First-principles data

monoclinic AgPd(BF4)2 [No. 12] by r²SCAN => mass density 3.78 g/cm^3
monoclinic strontium calcium neptunium nitride (Sr3CaNp2N6) [No. 12] by r²SCAN => EFG tensor eigenvalue V_zz for Ca -5.47 ×10²¹ V/m², electric field gradient asymmetry η at the calcium nucleus 0.27, magnitude of e²qQ/h at the Ca site 5.39 MHz, Ca NQR frequency ν_NQR (highest line) 1.15 MHz
tetragonal cesium manganese arsenide (CsMnAs) [No. 129] by HSE06 => computed min. direct gap 1.63 eV
Sc2IrAg [Fm-3m], 193Ir Mössbauer spectrum by r²SCAN => Ir Mössbauer isomer shift with respect to iridium metal 1.94 mm/s, Ir Mössbauer ΔE_Q 0.00 mm/s
HoNiGa [Pnma] by r²SCAN => CIELAB lightness L* 78, CIELAB a* 1, CIELAB b* (+ yellow, − blue) 7, chroma C* 7
monoclinic sodium magnesium ruthenium oxide (Na3Mg2RuO6) [No. 12], Ru-99 Moessbauer spectrometry by r²SCAN => Ru Mössbauer isomer shift with respect to ruthenium metal 0.06 mm/s, e²qQ for Ru 0.14 mm/s, EFG tensor eigenvalue V_zz for Ru 1.76 ×10²¹ V/m², electric field gradient asymmetry η at the ruthenium nucleus 0.49
trigonal Na2GeTeO6 [No. 163] by r2SCAN shifted to the HSE06 gap => long-wavelength refractive index 1.75, high-frequency relative permittivity 3.08, refractive index at a wavelength of 589 nm 1.78, long-wavelength birefringence 0.063, birefringence at 589 nm 0.068, Abbe's number 46
Ni3Ir2 [R-3m] by r2SCAN + spin-orbit coupling => magnetocrystalline anisotropy constant 14.1 MJ/m³, E_MCA 1.8 meV per magnetic atom, μ₀H_K 54 T, hardness parameter κ 6.40, theoretical maximum energy product 86 kJ/m³, magnetic polarization J (spin only) 0.66 T